Calculated properties

the reaction MoO(OH)Cl2* → MoOCl2* + OH* on Si-terminated tetragonal MoSi2(112) by rev-vdW-DF2 → breaking Mo-O bond distance at the TS 2.92 angstrom, ν‡ (magnitude of the imaginary frequency, fixed slab) 107 cm⁻¹, net adsorbate charge at the transition state from Bader analysis -2.53 e, zero-point energy correction to the forward activation energy -0.01 eV